Within r2SCAN+U, Li2MnF6 [P-3m1] is found to have an electron effective mass m* of 42.00 m_e.
Na4NpO4(OH)3·2H2O [P-1] was studied in r²SCAN, where its second-order elastic constant C45 equals 0.4 GPa, its second-order elastic constant C46 equals 0.2 GPa and its second-order elastic constant C56 equals -3.2 GPa.
PuP2O7 [Pa-3] was studied in r²SCAN, where its calculated bandgap energy equals 1.37 eV.
Within r²SCAN, Au6AlGe2 [C2/m] is found to have an Im ε_inter at ħω = 0.5 eV of 103, an Im ε_inter at ħω = 0.75 eV of 69, an Im ε_inter at ħω = 1 eV of 55, an Im ε_inter at ħω = 1.25 eV of 37, an Im ε_inter at ħω = 1.5 eV of 30 and an Im ε_inter at ħω = 2 eV of 22.
La4Ag3O4S4 [I-42m] was studied in r²SCAN, where its g(EF) equals 0.38 per eV per atom.
Within r²SCAN, Y4Ir7Ge6 [Im-3m] is found to have an atomic volume of 17.2 Å^3/atom.
Within r2SCAN+rVV10, Rb3La2PaSe6 [C2/m] is found to have a formation enthalpy of -1.89 eV per atom.
KInP2S7 [C2] was studied in r²SCAN, where its average Bader charge of K equals 0.89 e, its average Bader charge of In equals 1.47 e, its average Bader charge of P equals 1.61 e and its average Bader charge of S equals -0.80 e.
Sn-119 Moessbauer spectrometry of C14H14Sn [P-1] was studied in r2SCAN+rVV10, where its isomer shift (IS) at the Sn site relative to CaSnO3 or SnO2 equals 1.23 mm/s, its tin quadrupole splitting Δ equals -0.68 mm/s, its principal EFG component Vzz at the Sn site equals 7.90 ×10²¹ V/m² and its Sn-site field-gradient asymmetry parameter equals 0.51.
MnPd3Au2 [Cmmm] was studied in r²SCAN, where its CIE 1976 lightness equals 80, its colour parameter a* equals -1, its b* equals 2 and its colour coordinate C* (CIELAB) equals 2.
Within r²SCAN, ScTaPd2Sn2 [Pmn21] is found to have a me*[001] of 0.52 m_e, an a-axis electron effective mass of 0.79 m_e and an electron effective mass along the b axis of 1.2 m_e.
Y2ZrSb3 [I4/mmm] was studied in r2SCAN+rVV10, where its principal EFG component Vzz at the Y site equals 1.61 ×10²¹ V/m², its Y-site field-gradient asymmetry parameter equals 0.00, its principal EFG component Vzz at the Zr site equals -4.46 ×10²¹ V/m², its Zr-site field-gradient asymmetry parameter equals 0.00, its magnitude of the Zr quadrupole coupling constant equals 19.0 MHz and its highest zero-field quadrupole resonance frequency of the Zr nuclei equals 5.69 MHz.
Within r²SCAN, Sr5In5Si [P-6m2] is found to have an average Bader charge of Sr of 1.28 e, an average Bader charge of In of -0.81 e and an average Bader charge of Si of -2.34 e.
SrCaMnNbO6 [I-4m2] was studied in HSE06, where its maximum absolute site-projected moment within Mn spheres equals 3.26 μB.
Within r²SCAN, Ti4CuInN2 [P-6m2] is found to have a per-atom electron population of the occupied In(5p) states of 2.3, a band center ε_5p − EF of occupied In states of -3.32 eV, a per-atom electron population of the occupied N(2p) states of 4.1 and a band center ε_2p − EF of occupied N states of -5.56 eV.
Within r²SCAN, PdPt2Au9 [P4/mmm] is found to have a per-atom electron population of the occupied Pd(4d) states of 9.5, a band center ε_4d − EF of occupied Pd states of -2.00 eV, a per-atom electron population of the occupied Pt(5d) states of 9.3, a band center ε_5d − EF of occupied Pt states of -2.21 eV, a per-atom electron population of the occupied Au(5d) states of 9.7 and a band center ε_5d − EF of occupied Au states of -4.08 eV.
K3Na(NO3)2 [P-3m1] was studied in r2SCAN shifted to the HSE06 gap, where its real part of the refractive index at 589 nm with the electric field perpendicular to c equals 1.65 and its refractive index nc at 589 nm equals 1.55.
K2Co3(P2O7)2·2H2O [P21/c] was studied in r2SCAN+U, where its atomic volume equals 11.6 Å^3/atom.
K2Te2O5 [P21/c] was studied in r²SCAN, where its energy separation between the two highest valence bands equals 0.00 eV.
LaAu4Zn2Al [R-3m] was studied in r²SCAN, where its dNN(Au–Zn) equals 2.63 Å, its dNN(Au–Al) equals 2.67 Å and its dNN(La–Au) equals 3.16 Å.
FeCoPd6 [P4/mmm] was studied in r²SCAN, where its G equals 63.4 GPa, its Young's modulus equals 170 GPa, its ν equals 0.34, its D_calc equals 10.9 g/cm3, its modulus of hydrostatic compression equals 182 GPa and its Ranganathan–Ostoja-Starzewski anisotropy index equals 1.0.
Within r2SCAN+rVV10 shifted to the HSE06 gap, Pb3In2Br8 [C2/m] is found to have a RI (long-wavelength limit) of 2.17, an ion-clamped dielectric constant of 4.71, an index of refraction at 589 nm of 2.31, an optical birefringence (λ → ∞) of 0.073, a birefringence at a wavelength of 589 nm of 0.117 and a Vd of 10.
Within r²SCAN, YNi2Al2 [I4/mmm] is found to have a volume magnetization μ0M of 0.045 T and a spin polarisation P(EF) of 0.0 %.
AgZn7Al4 [P-3m1] was studied in r²SCAN, where its per-atom electron population of the occupied Ag(4d) states equals 9.9, its band center ε_4d − EF of occupied Ag states equals -5.35 eV, its per-atom electron population of the occupied Zn(3d) states equals 10, its band center ε_3d − EF of occupied Zn states equals -7.90 eV, its per-atom electron population of the occupied Al(3p) states equals 2.7 and its band center ε_3p − EF of occupied Al states equals -4.51 eV.